First-principles data

Within transition-state theory on rev-vdW-DF2//r²SCAN+rVV10, the reaction O-Sb(NMe2)2* + H2S → O-Sb(NMe2)(SH)* + HNMe2 (co-reactant's ligand exchange; following O-H* + Sb(NMe2)3 → O-Sb(NMe2)2* + HNMe2; the grafted Sb is bonded to one O of the surface) on α-cristobalite SiO2(101) with 4.9 Q3 silanols (single Si-OH) per nm² (periodic surface cell, 1.63 nm²) (remark: r2SCAN+rVV10 missed its lab check on barriers) is found to have a log10 r (r in s⁻¹ per free site), from the gas phase at 1 Torr and 100 °C of 3.0, a log10 r (r in s⁻¹ per free site), from the gas phase at 1 Torr and 200 °C of 2.7, a log10 r (r in s⁻¹ per free site), from the gas phase at 1 Torr and 300 °C of 2.6, a log10 r (r in s⁻¹ per free site), from the gas phase at 1 Torr and 400 °C of 2.5, a log10 of the surface reaction rate constant in s⁻¹, starting from the adsorbed state, at 100 °C of 8.3 and a log10 of the surface reaction rate constant in s⁻¹, starting from the adsorbed state, at 200 °C of 9.0.